1. trigonal Ni2Al3 (P-3m1, trigonal), Mg_{Al}, Al 2d site: RPBE (remark: not checked against measurements) ΔE_f relative to the most stable Mg site (Ni-rich limit set by E_f = 0 for a native defect) 0.00 eV, ΔE_f relative to the most stable Mg site (Al-rich limit set by E_f = 0 for a native defect) 0.27 eV, defect formation energy relative to the lowest-energy Mg site, with chemical potentials halfway between their extremes 0.00 eV